r²SCAN+rVV10 gives the ligand transfer F* + TiCl4 → Cl* + TiFCl3, which hands Cl to a top Ga atom (originally bonded to 5 F) on fivefold site of GaF3(01-12) (periodic surface cell, 2.01 nm² in area) (remark: this method missed its lab check on barriers; a more strongly bound state lies off this path; no saddle was found; the ligand ends on another atom) an effective activation energy E_a,eff (largest uphill climb from any state to a later one, desorption included) of 1.25 eV.